HISS run on O-site vacancy in 1:3 In:Zn amorphous oxide (cation atomic ratio) (remark: a learned potential made the glass; leaves out levels buried in the valence band; some of its traps are shallow in r2SCAN, and may ionise in a larger cell) finished: SD over sites of the filled KS defect level, q = 0 = 0.40 eV
r2SCAN meta-GGA run on low-density a-InGaZnO4 (5.24 g/cm³) with interstitial H (remark: a learned potential made the glass; not checked against measurements; leaves out levels buried in the valence band; some of its traps are shallow in r2SCAN, and may ionise in a larger cell) finished: standard deviation over sites of the filled Kohn-Sham defect level (charge -1, as a hydroxyl beside two trapped electrons) = 0.34 eV
r2SCAN meta-GGA run on O-vacancy defect in a-In-Ga-Zn-O of metal composition In:Ga:Zn = 5:1:3 (atomic) (remark: a learned potential made the glass; probably too shallow; leaves out levels buried in the valence band; some of its traps are shallow in r2SCAN, and may ionise in a larger cell) finished: SD over sites of the filled KS defect level, q = 0 = 0.27 eV